adsorbate-free α-Al2O3(0001), ordered monolayer of the amine C4H11N (R-NH2 → RNH2*, R = butyl) / rev-vdW-DF2 (remark: this kind of calculation missed its lab check) / most favourable monolayer density in terms of energy per molecule (of 2.56, 3.41 and 5.11): 2.56 molecules/nm²
bare W(110), ordered monolayer of the phosphonic acid C12H24F3O3P (R-PO(OH)2 → RPO3H* + ½ H2, R = 12,12,12-trifluorododecyl) / BEEF-vdW on rev-vdW-DF2 geometries (remark: this kind of calculation missed its lab check) / most favourable monolayer density in terms of energy per molecule (of 3.54, 4.04 and 4.72): 3.54 molecules/nm²
bare monoclinic HfO2(-111), ordered monolayer of the carboxylic acid C19H38O2 (R-COOH → RCOO* + H*, R = octadecyl, H* on a surface anion) / rev-vdW-DF2 (remark: this kind of calculation missed its lab check) / surface coverage giving the lowest energy per molecule, out of 2.29 and 4.58: 2.29 molecules/nm²
adsorbate-free monoclinic ZrO2(-111) surface, ordered monolayer of the alcohol C18H38O (R-OH → RO* + H*, R = octadecyl, H* on a surface anion) / BEEF-vdW on rev-vdW-DF2 geometries (remark: this kind of calculation missed its lab check; at one density or more, protons moved, so the layer isn't quite the equation's product) / surface coverage giving the lowest energy per molecule, out of 2.25 and 4.51: 2.25 molecules/nm²